Calculated properties

A vacancy of O next to a vacancy of O in monoclinic HfO2 in P21/c (on the O site with 4 Hf neighbours at a mean 2.20 Å and the O site with 4 Hf neighbours at a mean 2.20 Å, net spin 0 μB at charge -2 and 1 μB at charge -3) was studied in r2SCAN (remark: the spin is unsure; one charge would lose its carrier to a band; the host also self-traps holes; such energies were too low in their lab check), where its vertical emission energy for recombination of a valence band hole with the defect in charge state -3 equals 4.30 eV.

A pair made of an O substitutional and a Be substitutional in diamond (carbon) (N↑ − N↓ equivalent to 0 μB at q = 0 and 1 μB at q = -1) was studied in DD-r²SCAN (remark: such values missed their lab check), where its vertical emission energy for radiative electron capture at charge state 0 equals 1.93 eV, its vertical photoionization energy for electron emission from charge state -1 equals 4.06 eV, its vertical emission energy for recombination of a valence band hole with the defect in charge state -1 equals 1.53 eV and its vertical excitation energy from the VBM to the defect level, initial charge state 0 equals 3.66 eV.

Within HISS, a C atom occupying an Al lattice site in α-alumina in R-3c, no. 167 (N↑ − N↓ equivalent to 1 μB at q = 0 and 0 μB at q = -1) (remark: it has rearranged away from the named sites; such values missed their lab check) is found to have a vertical emission energy for radiative electron capture at charge state 0 of 0.87 eV, a vertical photoionization energy for electron emission from charge state -1 of 6.62 eV, a vertical emission energy for recombination of a valence band hole with the defect in charge state -1 of 2.82 eV and a vertical excitation energy from the VBM to the defect level, initial charge state 0 of 8.57 eV.

Cr on Ti's site in tetragonal SrTiO3 in I4/mcm (net spin 0 μB at charge +2 and 1 μB at charge +1) was studied in HISS (remark: the same atoms are lower as another defect; depends on the cell's size; may include a distortion of the host itself; such values missed their lab check), where its vertical emission energy for radiative electron capture at charge state +2 equals 2.46 eV and its vertical excitation energy from the VBM to the defect level, initial charge state +2 equals 1.60 eV.

A N atom occupying an O lattice site in cubic yttrium oxide (N↑ − N↓ equivalent to 1 μB at q = 0 and 0 μB at q = -1) was studied in r2SCAN (remark: such energies were too low in their lab check), where its vertical emission energy for radiative electron capture at charge state 0 equals 1.95 eV and its vertical photoionization energy for electron emission from charge state -1 equals 3.92 eV.

Within HSE06, Ag on Hf's site in HfZrO4 in Pc (net spin 0 μB at charge -1 and 1 μB at charge -2) (remark: such energies were too low in their lab check) is found to have a vertical emission energy for radiative electron capture at charge state -1 of 2.70 eV and a vertical photoionization energy for electron emission from charge state -2 of 4.85 eV.

A Mo atom occupying a Ge lattice site in argutite (germanium dioxide) (N↑ − N↓ equivalent to 0 μB at q = +2 and 1 μB at q = +1) was studied in DD-r²SCAN (remark: such values missed their lab check), where its vertical emission energy for radiative electron capture at charge state +2 equals 2.74 eV, its vertical photoionization energy for electron emission from charge state +1 equals 4.79 eV, its vertical emission energy for recombination of a valence band hole with the defect in charge state +1 equals 0.20 eV and its vertical excitation energy from the VBM to the defect level, initial charge state +2 equals 2.26 eV.

Within HSE06, a pair made of a Hf atom occupying a Si lattice site and a C atom occupying a Si lattice site in β-silicon nitride (N↑ − N↓ equivalent to 1 μB at q = -1 and 0 μB at q = -2) (remark: it has rearranged away from the named sites; such energies were too low in their lab check) is found to have a vertical emission energy for radiative electron capture at charge state -1 of 0.20 eV, a vertical photoionization energy for electron emission from charge state -2 of 4.91 eV, a vertical emission energy for recombination of a valence band hole with the defect in charge state -2 of 0.86 eV and a vertical excitation energy from the VBM to the defect level, initial charge state -1 of 5.57 eV.

Re on Mg's site in MgO in Fm-3m (net spin 2 μB at charge +1 and 1 μB at charge 0) was studied in DD-r²SCAN (remark: such values missed their lab check), where its vertical emission energy for radiative electron capture at charge state +1 equals 1.57 eV, its vertical photoionization energy for electron emission from charge state 0 equals 4.13 eV, its vertical emission energy for recombination of a valence band hole with the defect in charge state 0 equals 4.49 eV and its vertical excitation energy from the VBM to the defect level, initial charge state +1 equals 7.05 eV.

Within DD-r²SCAN, a pair made of a Cr interstitial and a Zn substitutional in silicon (N↑ − N↓ equivalent to 4 μB at q = 0 and 5 μB at q = -1) (remark: such values missed their lab check) is found to have a vertical emission energy for radiative electron capture at charge state 0 of 0.22 eV, a vertical photoionization energy for electron emission from charge state -1 of 0.38 eV, a vertical emission energy for recombination of a valence band hole with the defect in charge state -1 of 0.76 eV and a vertical excitation energy from the VBM to the defect level, initial charge state 0 of 0.93 eV.

Cr on Ti's site in anatase TiO2 in I41/amd (net spin 1 μB at charge +3 and 2 μB at charge +2) was studied in DD-r²SCAN (remark: the same atoms are lower as another defect; the spin is unsure; such values missed their lab check), where its vertical emission energy for radiative electron capture at charge state +3 equals 2.04 eV.

Within DD-r²SCAN, a Se atom occupying an O lattice site in monoclinic zirconia (O site in a shell of 3 Zr, mean radius 2.09 Å, charge states +1 and 0 with net moments of 1 μB and 0 μB respectively) (remark: it has rearranged away from the named sites; one charge is never the lowest (negative U); such values missed their lab check) is found to have a vertical emission energy for radiative electron capture at charge state +1 of 2.41 eV and a vertical photoionization energy for electron emission from charge state 0 of 4.68 eV.

Within HSE06, S on O's site next to Sn on Si's site in α-quartz SiO2 in P3221 (net spin 0 μB at charge +2 and 1 μB at charge +1, in a metastable form at charge +2) (remark: it has rearranged away from the named sites; one charge is never the lowest (negative U); such energies were too low in their lab check) is found to have a vertical emission energy for radiative electron capture at charge state +2 of 3.91 eV and a vertical excitation energy from the VBM to the defect level, initial charge state +2 of 3.91 eV.

Within DD-r²SCAN, a pair made of a missing N atom and a Be atom occupying an Al lattice site in aluminum nitride (N↑ − N↓ equivalent to 1 μB at q = +1 and 0 μB at q = 0) (remark: such values missed their lab check) is found to have a vertical emission energy for radiative electron capture at charge state +1 of 3.06 eV, a vertical photoionization energy for electron emission from charge state 0 of 5.45 eV, a vertical emission energy for recombination of a valence band hole with the defect in charge state 0 of 1.20 eV and a vertical excitation energy from the VBM to the defect level, initial charge state +1 of 3.58 eV.

A Cu atom occupying a Ga lattice site in CuAu-type InGaAs2 (N↑ − N↓ equivalent to 1 μB at q = -1 and 0 μB at q = -2) was studied in HSE06 (remark: such energies were too low in their lab check), where its vertical emission energy for radiative electron capture at charge state -1 equals 0.07 eV, its vertical photoionization energy for electron emission from charge state -2 equals 0.26 eV, its vertical emission energy for recombination of a valence band hole with the defect in charge state -2 equals 0.37 eV and its vertical excitation energy from the VBM to the defect level, initial charge state -1 equals 0.56 eV.

Within DD-r²SCAN, N on the B site in boron nitride in F-43m, no. 216 (spin magnetic moments of 1 and 0 μB in charge states -1 and -2, respectively, metastable in charge state -1) (remark: such values missed their lab check) is found to have a vertical emission energy for radiative electron capture at charge state -1 of 0.61 eV, a vertical photoionization energy for electron emission from charge state -2 of 2.33 eV, a vertical emission energy for recombination of a valence band hole with the defect in charge state -2 of 4.35 eV and a vertical excitation energy from the VBM to the defect level, initial charge state -1 of 6.06 eV.